Crystal, Symmetry, Theory, Result
Sr2Ir4ZnGa3, P-4m2, r2SCAN, unscreened Drude plasma energy 3.34 eV; lowest principal unscreened plasma frequency 2.29 eV; energy of the lowest-lying plasmon 13.57 eV; plasmonic quality factor −ε1/ε2 at 633 nm 0.05; percentage of solar radiation absorbed by an opaque slab 42 %; daylight transmittance of a 10 nm film 22 %
FeMo3V3, No. 11, r2SCAN, volume per atom 14.1 Å^3/atom
Ba2MoO6Sc, No. 139, r²SCAN+U, hole effective mass in the ab plane 2.6 m₀; hole effective mass along c 11 m₀
CuC4N10H10Cl2, P-1, r²SCAN+rVV10, net magnetization 0.04 μB/atom
Pt6ScZr, No. 123, r2SCAN, worst-axis resistivity scaling figure of merit ρ0 × λ 19.9 ×10⁻¹⁶ Ω m²
SbSeSn2, No. 99, r²SCAN+rVV10, total DOS at the Fermi energy calculated with SOC 0.25 per eV per atom
NaCrTi2O6, C2/c, r²SCAN+U, Vzz(Na) -1.41 ×10²¹ V/m²; electric field gradient asymmetry η at the sodium nucleus 0.85; unsigned quadrupole coupling constant (QCC) of Na 3.55 MHz; highest Na NQR frequency 1.97 MHz; Vzz(Cr) 0.70 ×10²¹ V/m²; electric field gradient asymmetry η at the chromium nucleus 0.70
Sc3Ni4Ga2, C2/m, r2SCAN, Vzz(Ga) 11.5 ×10²¹ V/m²; electric field gradient asymmetry η at the gallium nucleus 0.19; unsigned quadrupole coupling constant (QCC) of Ga 47.4 MHz; highest Ga NQR frequency 23.9 MHz